First-principles data

formula, case, theory, remark, result
a-Si3N4 with 4.3 NH2/nm² and 4.3 NH/nm², "reaction N-H* + MoO2Cl2 → N-MoO2Cl* + HCl at a full inhibitor layer of 1,2,4-triazole (bound by triazole + NH2* → C2H2N3* + NH3; 3.4 per nm²), less one molecule per cell,, 1.16 nm² cell", HSE06-D3(BJ)//r2SCAN+rVV10, not checked against measurements; its edge-sharing tetrahedra may be unusually reactive; one patch of a glass that a learned potential made; the slab has a lower form, transition-state energy relative to the separated reactants 0.05 eV; Ea from the adsorbed state 1.49 eV; energy change of reaction from isolated reactants to adsorbed products -0.14 eV; reaction energy from the separated reactants to the separated products 0.14 eV
methylated silica glass (SiCOH) with three Si atoms for every two methyl groups (simulation cell Si27C18O45H54), "reaction Si-CH3 + HBr → Si-Br + CH4 of one molecule with one Si-CH3 bond, at one 1.85 Å bond picked as typical, with the attacked Si bonded to 3 O and 1 C, and the leaving C to 3 H and 1 Si at angles of 108°, 112° and 113° to the bond", PBE0-D3(BJ) on r2SCAN+rVV10 geometries, "barely checked against measurements; the glass is a bond-switching model; probably about 0.2 eV too low, to judge by coupled cluster on molecules; a higher saddle may lie on the way", saddle-point energy (isolated molecule + pristine glass taken as zero) 1.45 eV; reaction barrier measured from the molecule's most stable state beside the bond 1.80 eV
hydroxylated α-Al2O3(0001) with 15.3 bridging OH/nm², "reaction O-H* + HfI4 → O-HfI3* + HI (first ligand exchange), 1.37 nm² cell", ωB97M-V//r2SCAN+rVV10, r2SCAN+rVV10 missed its lab check on barriers; a lower path may exist, transition-state energy relative to the separated reactants -1.26 eV; ΔE‡_rev (adsorbed products) 0.91 eV
bare Mo(110), "reaction TaCl5 → TaCl4* + Cl* at a full inhibitor layer of aniline (bound by aniline → C6H6N* + ½ H2; 2.6 per nm²), 1.54 nm² cell", r2SCAN+rVV10, "not checked against measurements; an unconfirmed saddle; the inhibitors move aside, over an unknown barrier", transition-state energy relative to the separated reactants 0.74 eV; Ea from the adsorbed state 1.83 eV